1. HfZrO4 (space group Pc): DFT (PBE) energy of mixing from HfO2 and ZrO2 in the Pca21 structure 0.354 meV/atom
2. HfZr3O8 (space group P1): AM05 (remark: doubtful: it includes the strain energy of another functional's geometry) energy of mixing from HfO2 and ZrO2 in the Pca21 structure 0.074 meV/atom